DFT (r2SCAN) predicts that Mn2IrRh2PtAl2 [P-4m2] has a density of states within about 0.4 eV of the Fermi level of 0.220 states/eV per atom, a spin polarisation near the Fermi level of 53.82 % and a largest spin moment on one atom of 3.847 μB.
DFT-PBEsol gives ordered Cu2Sn0.5Si0.5S3 [Cm] a bulk modulus of 83 GPa.
DFT-PBEsol gives Bi substituting for Si in Sc5Si3 [P63/mcm] (1 in 12) a density of states within about 0.4 eV of the Fermi level of 0.709 states/eV per atom.
DFT (r2SCAN) predicts that the (100) surface of Cu2GeSTe2 [Imm2] (6.2 Å film) has a surface energy of 0.36 J/m2.
hybrid DFT (HSE06) gives the (110) surface of RhNi4Al5 [P4/mmm] (slab thickness = 8.2 Å) a work function of 4.80 eV.
DFT (r2SCAN) predicts that the (010) surface of Nb5Ru6Pd [Immm] (slab thickness = 10.1 Å) has a surface energy of 2.43 J/m2.
DFT-PBEsol gives the (11-20) surface of CdAl4Sb4S [R3m] (slab thickness = 8.7 Å) an electron affinity of 4.11 eV.
DFT (LDA) predicts that the (100) surface of orthorhombic perovskite ScAlO3 (slab thickness = 10.4 Å) has an ionization potential of 6.80 eV.
DFT-PBEsol gives VNi4Al [C2/m] (remark: doubtful: it relaxed to a cell whose proportions differ from the given one's by over 8%) a density of states within about 0.4 eV of the Fermi level of 0.849 states/eV per atom, a shear modulus (Hill average) of 85.10 GPa, a Young's modulus (Hill average) of 225.1 GPa, a Poisson's ratio (Hill average) of 0.322, a longitudinal speed of sound in a polycrystal of 6.458 km/s and a transverse speed of sound in a polycrystal of 3.307 km/s.
TASK gives ordered Hf0.5Ti0.5Te2 [P2/m] a density of states within about 0.2 eV of the Fermi level of 0.254 states/eV per atom.
DFT (r2SCAN) gives Hf5ScMn2Ru4 [I4/mmm] (remark: doubtful: it includes the strain energy of another functional's geometry) a formation energy of -0.57 eV/atom.
HSEsol gives TiSnPtS6 [Cm] (remark: doubtful) a hole mass (harmonic mean over directions) of 0.544 m_e.
GAM gives a Cd(Pd) center (site 2 of 3) in Pd3Cu3In2 [Pmmm] (substituted fraction x = 1/12) a density of states within about 0.4 eV of the Fermi level of 0.352 states/eV per atom.
AM05 gives Hf substituting for Zr in Zr [Fm-3m] (1 in 27) (remark: doubtful: it includes the strain energy of another functional's geometry) a substitution energy of 0.09 eV.
DSH gives a neutral As-on-P antisite (site 2 of 3) in Al6P3As2Sb [Cm] (72-atom cell) a calculated widest gap near the Fermi level of 1.716 eV and a calculated gap between filled and empty levels of 1.716 eV.
HISS predicts that a V(I)^0 center in a sheet of AcTlI (cell size N_atoms = 24) (remark: doubtful) has an electron affinity of 3.37 eV.